Simulation summary

monoclinic Li3Mg2US6 (C2/m, #12) | r²SCAN shifted to the HSE06 gap | zero-frequency electronic refractive index: 2.32 | optical dielectric constant: 5.38 | n(589 nm): 2.44 | static electronic birefringence: 0.063 | birefringence (λ = 589 nm): 0.080 | Abbe number: 13
triclinic YPTeSe3 (P-1, #2) | r²SCAN+rVV10 shifted to the HSE06 gap | zero-frequency electronic refractive index: 2.75 | optical dielectric constant: 7.58 | n(589 nm): 3.10 | static electronic birefringence: 0.183 | birefringence (λ = 589 nm): 0.257 | E_onset (direct absorption, α = 1/μm): 2.11 eV